r2SCAN+SOC run on Ca₄AgPd₃Zn₂ (space group C2) (remark: doubtful: it includes the strain energy of another functional's geometry) finished: enthalpy of mixing ΔH_mix from the Immm end members Ca₂Pd₂Zn and Ca₂Ag₂Zn = 2.737 meV per atom
optB88-vdW run on Ca4Ag3PdZn2 (space group C2) (remark: doubtful: it includes the strain energy of another functional's geometry) finished: enthalpy of mixing ΔH_mix from the Immm end members Ca₂Pd₂Zn and Ca₂Ag₂Zn = 6.876 meV per atom